Simulation summary

HISS+SOC run on B2 AlRu (Pm-3m), (110) biaxial strain, ε = -0.8% finished: DOS within ~0.2 eV of EF = 0.557 states/eV per atom, Fermi-surface average of vF = 6.974 10⁵ m/s, strain energy per atom = 2.332 meV per atom, average in-plane stress (tensile positive) = -3.719 GPa
r²SCAN+SOC run on ReFeGe (P63/mmc) finished: DOS within ~0.2 eV of EF = 0.819 states/eV per atom, max. atomic spin moment ms = 2.380 Bohr magnetons, highest atom-resolved orbital moment mL in absolute value = 0.112 Bohr magnetons
r²SCAN run on orthorhombic AlCuPt (Imma) finished: DOS within ~0.2 eV of EF = 0.357 states/eV per atom
TM run on Mg3Au2Zn (Cmmm), -2% uniaxial strain along [010] (remark: doubtful: the k-mesh, or the interpolation on it, may be too coarse) finished: DOS within ~0.2 eV of EF = 0.261 states/eV per atom
r²SCAN run on tetragonal Zr4HfC4O (I4/mmm) finished: DOS within ~0.2 eV of EF = 0.175 states/eV per atom
r²SCAN+SOC run on Hf3VMoC5 (Cm), on the lattice of Ti3VMoC5 finished: DOS within ~0.2 eV of EF = 0.260 states/eV per atom
PBEsol run on rhombohedral SnNi6Ca2C (R-3m), (0001) biaxial strain, ε = -2.4% (remark: doubtful: the average over energy may be far from the value at the Fermi level itself, and can even change the other way) finished: DOS within ~0.2 eV of EF = 0.485 states/eV per atom
TM run on orthorhombic Sc3Zn5 (Cmmm) finished: DOS within ~0.2 eV of EF = 0.476 states/eV per atom
BLYP run on monoclinic CuIr2Zr2 (C2/c), lattice fixed to that of Zr2Co2Cu finished: DOS within ~0.2 eV of EF = 0.763 states/eV per atom
MS2 run on tetragonal NiPt2La (P4/mmm) finished: DOS within ~0.2 eV of EF = 0.760 states/eV per atom, Fermi-surface average of vF = 3.402 10⁵ m/s
LDA run on nickeline (NiAs), (10-10) biaxial strain, ε = +1.5% finished: DOS within ~0.2 eV of EF = 0.564 states/eV per atom, Fermi-surface average of vF = 5.447 10⁵ m/s, strain energy per atom = 3.644 meV per atom, average in-plane stress (tensile positive) = 2.800 GPa
WC run on WPd2Pt (I4/mmm), +4.5% biaxial strain in the (001) plane finished: DOS within ~0.2 eV of EF = 0.784 states/eV per atom, Fermi-surface average of vF = 3.662 10⁵ m/s
rSCAN run on MoWTe4, 2D slab finished: DOS within ~0.2 eV of EF = 0.124 states/eV per atom
LDA run on VReSe2Te2 (P-6m2), on the lattice of MoReSe2Te2 finished: DOS within ~0.2 eV of EF = 0.723 states/eV per atom, spin polarization near EF = -15.19 %, max. atomic spin moment ms = 0.670 Bohr magnetons
PBEsol run on tetragonal Zn2Hg2S3Te (P4mm) finished: DOS within ~0.2 eV of EF = 0.162 states/eV per atom
HSEsol run on monoclinic Al2NiCo3 (Cm), (100) biaxial strain, ε = +0.8% finished: DOS within ~0.2 eV of EF = 0.255 states/eV per atom, spin polarization near EF = -15.77 %, max. atomic spin moment ms = 1.788 Bohr magnetons
r²SCAN run on rhombohedral GaHf2C (R3m), at p = 8 GPa (remark: doubtful: the average over energy may be far from the value at the Fermi level itself, and can even change the other way) finished: DOS within ~0.2 eV of EF = 0.245 states/eV per atom
WC run on cubic W2HfTa (Fm-3m) finished: DOS within ~0.2 eV of EF = 1.095 states/eV per atom, Fermi-surface average of vF = 5.888 10⁵ m/s, polycrystalline shear modulus in the Voigt-Reuss-Hill approximation = 73.10 GPa, polycrystalline Young's modulus (Hill) = 197.7 GPa, elastic tensor component C11 = 315.6 GPa, elastic tensor component C12 = 177.5 GPa
TM run on tetragonal Co4STe3 (P4mm) finished: DOS within ~0.2 eV of EF = 1.038 states/eV per atom
rVV10 run on 3R-TaSe2 (R3m), at 4 GPa finished: DOS within ~0.2 eV of EF = 0.816 states/eV per atom, Fermi-surface average of vF = 2.730 10⁵ m/s
r²SCAN run on alpha-NiS (P63/mmc), (0001) biaxial strain, ε = -1.5% finished: DOS within ~0.2 eV of EF = 0.634 states/eV per atom, Fermi-surface average of vF = 3.462 10⁵ m/s, strain energy per atom = 4.536 meV per atom, average in-plane stress (tensile positive) = -3.596 GPa
PBEsol run on tetragonal NiCaO2 (P4/mmm) finished: DOS within ~0.2 eV of EF = 0.598 states/eV per atom, spin polarization near EF = -51.28 %
rVV10 run on rhombohedral TaSrSb2 (R-3m) finished: DOS within ~0.2 eV of EF = 0.725 states/eV per atom, Fermi-surface average of vF = 3.242 10⁵ m/s
rVV10 run on monoclinic CdAsI (P21/m), (001) biaxial strain, ε∥ = +3%, ε⊥ = 0 finished: DOS within ~0.2 eV of EF = 0.219 states/eV per atom, strain energy per atom = 10.51 meV per atom, average in-plane stress (tensile positive) = 1.500 GPa
M06-SX run on Cd6LaSc (P4/mmm) finished: DOS within ~0.2 eV of EF = 0.284 states/eV per atom
r²SCAN+rVV10 run on hexagonal In2MgP2 (P63/mmc) finished: DOS within ~0.2 eV of EF = 0.036 states/eV per atom
MS2 run on tetragonal Ga6AuLa (P4/mmm) finished: DOS within ~0.2 eV of EF = 0.270 states/eV per atom
OFR2 run on Ti2NbVSi4 (Pmmm), -1.5% biaxial strain in the (010) plane finished: DOS within ~0.2 eV of EF = 0.483 states/eV per atom, strain energy per atom = 7.165 meV per atom, average in-plane stress (tensile positive) = -5.607 GPa
r²SCAN run on monoclinic Ni3Pt3Ge4 (Cm), at p = 5 GPa finished: DOS within ~0.2 eV of EF = 0.403 states/eV per atom
HSE06 run on tetragonal Al5Cu2Ni2Rh (P4mm) finished: DOS within ~0.2 eV of EF = 0.233 states/eV per atom
LDA run on rhombohedral Hg2Pb3Te5 (R-3m) finished: DOS within ~0.2 eV of EF = 0.183 states/eV per atom
HSE06 run on cubic Sc6Mg2O (Fm-3m) finished: DOS within ~0.2 eV of EF = 0.701 states/eV per atom, polycrystalline shear modulus in the Voigt-Reuss-Hill approximation = 46.04 GPa, polycrystalline Young's modulus (Hill) = 111.7 GPa, elastic tensor component C11 = 103.0 GPa, elastic tensor component C12 = 46.04 GPa, elastic tensor component C44 = 63.56 GPa